At the PBE0 level, LaBiAl2O6 (space group P4/nbm) (remark: doubtful: it includes the strain energy of another functional's geometry) shows an energy per atom referenced to the I-42m atomic arrangement of 2.930 meV/atom.

According to HSEsol, the cadmium indium selenide CdIn2Se4 (space group C2, monoclinic) (remark: doubtful: it includes the strain energy of another functional's geometry) has an energy per atom referenced to the I-42m atomic arrangement of -3.906 meV/atom.

According to r²SCAN, NaAg2PS4 (space group I-4, tetragonal) (remark: doubtful: it includes the strain energy of another functional's geometry) has an energy per atom referenced to the I-42m atomic arrangement of 46.33 meV/atom.

At the GGA-PBEsol level, Na2SrSiS4 (space group P-421m, tetragonal) shows an energy per atom referenced to the I-42m atomic arrangement of 80.14 meV/atom.

According to GGA-PBEsol, Cu2HgSiTe4 (space group Ama2) has an energy per atom referenced to the I-42m atomic arrangement of 27.54 meV/atom.

At the PBE+D3 level, Al4PAs3 (space group Pmm2) (remark: doubtful: it includes the strain energy of another functional's geometry) shows an energy per atom referenced to the I-42m atomic arrangement of 0.833 meV/atom.

At the PET-OMat-S (machine-learned potential) level, the copper zinc tin selenide Cu2ZnSnSe4 (space group Pmm2, orthorhombic) shows an energy per atom referenced to the I-42m atomic arrangement of 24.23 meV/atom.

According to LDA, the strontium lead hafnium oxide SrPbHf2O6 (space group P42/mcm, tetragonal) (remark: doubtful: it includes the strain energy of another functional's geometry) has an energy per atom referenced to the I-42m atomic arrangement of 1.157 meV/atom.